Calculated properties

formula	symmetry	system	theory	remark	result
Si₂₈B₂₄N₅₄C₈H₁₀ model of amorphous SiBCN with 8 at.% hydrogen	-	reaction B-C + CH3OH → B-OCH3 + H-C of one molecule with one B-C bond, one representative bond, d(B–C) = 1.55 Å, attacked B bound to 2 N + 1 C, leaving C to 2 B + 2 Si, angles to the bond at C = 99°, 111°, 118°	rev-vdW-DF2 on r2SCAN+rVV10 geometries	not checked against measurements; the glass is a bond-switching model; this glass's gap and easiest reactions may be those of defects	initial-state energy (molecule next to the bond) referenced to the free gas and the bare glass -0.71 eV
AlN	P6₃mc, hexagonal	decohesion at a (101̄0) layer of interstitial nickel atoms, WZ phase, Ni coverage of the plane 1.62 nm⁻² = 1 per 4 primitive surface cells, cell charge q = 0, interlayer distance at the cut 1.79 Å, both surfaces Al–N terminated	r²SCAN	-	energy per unit area to pull the two half-crystals rigidly apart by 0.25 Å 0.497 J/m^2; energy per unit area to pull the two half-crystals rigidly apart by 0.45 Å 1.224 J/m^2; energy per unit area to pull the two half-crystals rigidly apart by 0.65 Å 1.986 J/m^2; energy per unit area to pull the two half-crystals rigidly apart by 0.9 Å 2.845 J/m^2; energy per unit area to pull the two half-crystals rigidly apart by 1.4 Å 4.088 J/m^2; energy per unit area to pull the two half-crystals rigidly apart by 2.2 Å 5.023 J/m^2
α-cristobalite SiO₂(101) with a single-silanol density of 4.9 nm⁻²	-	band of the bend of OH bonded to C and Hf (mixed with the wag of CH2 bonded to C and O; twist of CH2 bonded to C and O; the higher in wavenumber of 2 such; one mode per cell) at the reacting site after the step O-HfCl3* + glycol → O-HfCl2(OCH2CH2OH)* + HCl (earlier: HfCl4 binds at O-H and loses Cl as HCl), 1.6 nm² per periodic cell	rev-vdW-DF2	not checked against measurements; the product may have lower forms	infrared band strength per cell for out-of-plane polarisation 9.1 km/mol
zircon (ZrSiO₄)	-	nitrogen substitutional on oxygen, N↑ − N↓ equivalent to 1 μB at q = +2 and 0 μB at q = +1, higher-lying local minimum at q = +2	HISS	one charge is never the lowest (negative U); the same atoms are lower as another defect; such values missed their lab check	vertical photoluminescence energy for electron capture at charge +2 4.25 eV; vertical electron photoionization energy of the defect in charge state +1 7.33 eV; vertical emission energy for radiative hole capture at charge state +1 0.09 eV; vertical optical ionization energy, hole to the valence band, initial charge state +2 3.17 eV
gas-phase dissociative ionization e⁻ + Mn(OH)(hfac) → Mn(OH)⁺ + hfac + 2 e⁻	-	hfac: hexafluoroacetylacetonato	B2GP-PLYP-D3(BJ)//ωB97X-D3(BJ)	not checked against measurements	0 K thermochemical threshold energy 12.34 eV
MgO	-	defect pair of a sodium substitutional on magnesium and a hydrogen interstitial, charge 0, atom: O with 1 H at 0.97 Å, 5 Mg at 2.09 to 2.29 Å and 1 Na at 2.35 Å, 1.0 Å from the defect	r2SCAN ΔSCF	such values missed their lab check	O 1s binding energy shift with respect to the pristine bulk 2.79 eV; initial-state O 1s binding-energy shift with respect to the pristine crystal 2.35 eV; screening contribution to the O 1s binding-energy shift with respect to the pristine crystal 0.44 eV
OH-terminated m-HfO₂(001) (7.6 bridging OH nm⁻²)	-	N atom (bonded to 2 H and N, and to Hf of the surface; donating an H bond to O) of intact adsorbed N2H4, adsorbed at a surface density of 0.95 × 10¹⁴ per cm²	r2SCAN ΔSCF on r2SCAN+rVV10 geometries	its lab check passed, but had no case like this	N 1s core-level binding energy (CLBE, from the surface's pre-adsorption vacuum level, aligned to one measured peak) 405.74 eV
C	Fd-3m	Sc on C's site, net spin 0 μB at charge +1 and 1 μB at charge 0	HISS	the spin is unsure; may be a broken-symmetry spin state; such values missed their lab check	free-to-bound emission linewidth at 0 K (electron capture in charge state +1) 0.10 eV; luminescence band width at 0 K for capture of a hole by the defect with charge 0 0.18 eV
the reaction MoO2I2* → MoO2I* + I* on Mo(321) precovered with 10.8 O per nm²	-	1.11 nm² cell	harmonic transition-state theory on rev-vdW-DF2	this method missed its lab check on clean surfaces' barriers; the layer rearranges into a higher form than its reference, and a lower one may exist; may be too fast, as any rise to the separated fragments isn't counted	log10(reaction probability per collision from the gas) at 300 °C, site blocking by the layer ignored 0.0
V_O–N complex near the SiO₂/polar Al₀.₂₅Ga₀.₇₅N interface	-	d = 1.0 Å into a-SiO₂ from the metal-polar (0001) Al₀.₂₅Ga₀.₇₅N interface (#1)	HSE06	one site in one model; this method missed its lab check	isotropic HFCC (14N) of the atom with the largest spin population, charge state 0 25.7 MHz
amorphous In-Ga oxide (In:Ga = 1:5)	-	Ga atom (bonded to 5 O; 3.73 Å from the defect) at an O vacancy holding one H (charge -1; as H on metal; the missing O was bonded to 3 Ga; nearest metals Ga at 1.8 Å, Ga at 1.8 Å, Ga at 2.0 Å, Ga at 3.3 Å and Ga at 3.6 Å)	r²SCAN	such values missed their lab check; a learned potential made the glass; metals trap two of the electrons, and in HSE06 such forms are almost never as stable as charge +1	C_Q(⁷¹Ga) 16.8 MHz; quadrupole asymmetry parameter η 0.18
fluorine transfer from adsorbed SiF₂I₂ to the Si-terminated HfSi(210) surface (b < c < a setting) to form adsorbed SiFI₂	-	-	optB88-vdW//rev-vdW-DF2	the same calculation in rev-vdW-DF2 missed its lab check; an adsorbate has partly split; it probably has a faster way to split	activation energy from the adsorbed reactant 0.74 eV
β-Si₃N₄(101̄0) with 4.5 NH₂/nm² and 4.5 NH/nm²	-	band of the bend of NH bonded to two Si (mixed with the rock of CH3 bonded to N; 2 modes per cell) at the reacting site after the step N-H* + Hf(NMe2)4 → N-Hf(NMe2)3* + HNMe2, 1.3 nm² per periodic cell	PBEsol	such values missed their lab check in r2SCAN+rVV10; the product may have lower forms	harmonic band position averaged over modes with intensities as weights 1110 cm⁻¹
GaN	-	defect pair of a calcium substitutional on gallium and a phosphorus substitutional on nitrogen, N↑ − N↓ equivalent to 0 μB at q = +3 and 1 μB at q = +2, higher-lying local minimum at q = +2	HISS	it has rearranged away from the named sites; one charge is never the lowest (negative U); the same atoms are lower as another defect; this method missed its lab check	ε(3+/2+) − Ev 1.14 eV; Ec − ε(3+/2+) 2.92 eV
bare Ir(111) surface	-	ordered monolayer of the carboxylic acid C7HF5O2 (R-COOH → RCOO* + ½ H2, R = pentafluorophenyl), 2.62 molecules/nm², 1 per cell	rev-vdW-DF2	this kind of calculation missed its lab check; such tilts were far too large	chain tilt with respect to the substrate normal 0.0 deg
H_1 on bare monoclinic ZrO₂(1̄11)	-	-	transition-state theory on PBEsol with r2SCAN+rVV10's prefactor	the same calculation in r2SCAN+rVV10 missed its lab check on barriers; it may desorb before it hops	rate constant k_hop(25 °C) per path, easiest direction 3.6e-11 s⁻¹; rate constant k_hop(100 °C) per path, easiest direction 1.9e-06 s⁻¹; rate constant k_hop(250 °C) per path, easiest direction 0.43 s⁻¹; rate constant k_hop(400 °C) per path, easiest direction 410 s⁻¹
unmodified NiAl (110) surface	-	ordered monolayer of the thiol C10H5F17S (R-SH → RS* + ½ H2, R = 1H,1H,2H,2H-perfluorodecyl), 3.46 molecules/nm², 2 per cell	BEEF-vdW on rev-vdW-DF2 geometries	this kind of calculation missed its lab check; such changes were mostly too negative	ΔΦ 0.16 eV
reaction Ru(dmpd)2* → Ru(CH3C(CH)CHC(CH2)CH3)(dmpd)* + H* on Ru(0001) precovered with 1.3 dmpd per nm²	-	1.59 nm² cell, dmpd: 2,4-dimethylpentadienyl	optB88-vdW//rev-vdW-DF2	the same calculation in rev-vdW-DF2 missed its lab check on clean surfaces' barriers; any barrier to entering the layer is left out	transition-state energy referenced to the vapour-phase reactant -0.80 eV
short-circuited CoSi₂(001)/Hf₀.₅Zr₀.₅O₂(001)/CoSi₂(001) capacitor with a ferroelectric Pca2_1 film and Si-terminated electrodes	-	8 cation planes thick, ordered alloy, fluorite-type CoSi2 strained to fit the film, abrupt single-domain model, polarization counted from cubic fluorite, with 1/2 F added for each outermost cation at its top interface, at the top electrode	RPBE on r2SCAN+rVV10 geometries	the same calculation in r2SCAN+rVV10 missed its lab check; the electrode is strained by up to 5.1%; an electrode reconstructed; includes any change in the interface's bonding	n-type SBH difference between polarization states (away from minus toward the electrode) 0.01 eV
hexagonal Zn₀.₆₇Mg₀.₃₃O (layered, basal planes fixed flat) with 4.17% Li cation-site occupancy and a compensating O-site vacancy fraction of 2.08%	-	zero stress, one Zn₃₀Mg₁₆Li₂O₄₇ special quasirandom structure (SQS)	r2SCAN+rVV10	the same calculation in HSE06 missed its lab check	calculated electronic band gap (counting any defect levels) 1.69 eV
amorphous In-Ga oxide (In:Ga = 2:1)	-	O atom (neighbours Ga at 1.92 Å (which has 4 O), Ga at 2.02 Å (4 O), In at 2.32 Å (6 O), In at 2.41 Å (7 O); 2.63 Å from the defect) at an O vacancy with one H 4.4 Å away (charge +1; as H on metal; the missing O was bonded to 1 In and 2 Ga; the metals nearest to the vacant site are Ga at 2.1 Å, Ga at 2.5 Å, In at 2.7 Å, In at 3.1 Å and Ga at 3.2 Å)	HSE06 on r2SCAN geometries	such values missed their lab check; a learned potential made the glass; the sign means little, as η is near 1	electric quadrupole coupling constant C_Q of the O-17 nucleus 2.73 MHz; quadrupole asymmetry parameter η 0.91
gas-phase dissociation Fe(dmbd)(CO)3⁺ → Fe(CO)3 + dmbd⁺	-	dmbd: 2,3-dimethylbutadiene	ωB97M-V//ωB97X-D3(BJ)	not checked against measurements; the double hybrid and the other functionals disagree	energy of dissociation at 0 K 3.75 eV
amorphous WO3	-	reaction W-O + HBr → W-Br + H-O of one molecule with one W-O bond, at one 1.69 Å bond picked as typical, with the attacked W bonded to 5 O, and the leaving O to 1 W	r2SCAN+rVV10	a learned potential made the glass; its cells are open ones, with large voids; the attacked bond doesn't fully break	ΔE_ZPE at the TS (vs. free gas + empty glass) 0.06 eV; ZPE correction to the reaction energy (from the gas-phase molecule and pristine glass) 0.13 eV
TiSi₂	Cmcm, orthorhombic	vacancy-mediated migration of hafnium, replacing titanium, paired with a titanium vacancy, with a < c < b	optB86b-vdW on r2SCAN geometries	not checked against measurements	vacancy–solute binding energy, positive for attraction 0.05 eV
regular Si-O bond near the HfSiO₄/Si(001) interface	-	0.1 Å into the Si from interface 1, the upper (001) face of Si against HfSiO4, total charge 0, reaction: Si-O + HF → Si-F + H-O	r2SCAN+rVV10 + transition-state theory with a kT/h prefactor	one path at one site in one model; not checked against measurements	log10 kf (kf in s⁻¹, ZPE-corrected) at 125 °C -8.1; log10 kf (kf in s⁻¹, ZPE-corrected) at 400 °C 0.7
Mo₃Si	Pm3̄n, cubic	V_Si–Cl complex	PBEsol on rescaled r2SCAN geometries	not checked against measurements	log10 of the vacancy concentration per host atom required to trap 50% of the Cl at 100 °C -86.3; log10 of the vacancy concentration per host atom required to trap 50% of the Cl at 400 °C -48.5; log10 of the vacancy concentration per host atom required to trap 50% of the Cl at 800 °C -31.0
the reaction Pt(CH3)2(cod)(g) + 10 (CH3)2NNH2(g) → Pt(s) + 10 CH3NCH2(g) + 10 HCN(g) + 19 H2(g)	-	cod: 1,5-cyclooctadiene	CCSD(T) with measured sublimation enthalpies	-	reaction enthalpy at 298 K 12.01 eV
LiF (100)	-	reaction Li* + F* + CF3COOH(g) → Li(CF3COO)* + HF(g) at a top Li atom (originally bonded to 5 F), 1.18 nm² slab cell	RPBE//r2SCAN+rVV10	not checked against measurements	reaction energy of the ligand's uptake 0.73 eV
GaAs	-	defect pair of an oxygen substitutional on arsenic and a missing arsenic atom, N↑ − N↓ equivalent to 1 μB at q = -1 and 0 μB at q = -2, higher-lying local minimum at q = -1	r²SCAN	one charge is never the lowest (negative U); the same atoms are lower as another defect	mass-weighted displacement ΔQ between charge states -1 and -2 8.17 amu^½ Å; largest single-atom relaxation between charge states -1 and -2 0.71 Å
diamond cubic Si	Fd-3m	Zn on Si's site next to interstitial Na, charge 0, spin 1/2, about Cs symmetry, nucleus: Zn with 4 Si at 2.29 to 2.71 Å and 1 Na at 2.50 Å, part of the defect, 2.71 Å from the atom with the most spin	DD-PBE0 on HSE06 geometries	probably depends on the cell's size; the isotropic part lacks core polarization	isotropic part of the zinc-67 hyperfine coupling -1.61 MHz; Zn-67 anisotropic HFCC A_dip (A∥ = A_iso + 2A_dip) 5.95 MHz
4H-SiC	-	defect pair of a vanadium substitutional on silicon and a missing silicon atom, hk configuration on the Si sublattice, M = 0 μB (q = +1) and 1 μB (q = 0), metastable geometry in the +1 charge state	r²SCAN	the same atoms are lower as another defect; the spin is unsure; may be a broken-symmetry spin state; one charge would lose its carrier to a band; such energies were too low in their lab check	vertical photoluminescence energy for electron capture at charge +1 2.45 eV; vertical optical ionization energy, hole to the valence band, initial charge state +1 0.15 eV
the reaction Sc(Me-amd)Cp2* → ScCp2* + Me-amd* on Al/Sc-terminated Al3Sc(111) precovered with 6.9 H per nm²	-	2.03 nm² cell, Me-amd: N,N'-dimethylacetamidinate	harmonic transition-state theory on optB88-vdW//rev-vdW-DF2	the same calculation in rev-vdW-DF2 missed its lab check on clean surfaces' barriers; the search may have missed a lower arrangement of the layer; any barrier to entering the layer is left out; only an estimate, as no saddle converged; may be too fast, as any rise to the separated fragments isn't counted; further bonds break past the saddle	log10(reaction probability per collision from the gas) at 300 °C, site blocking by the layer ignored -8.2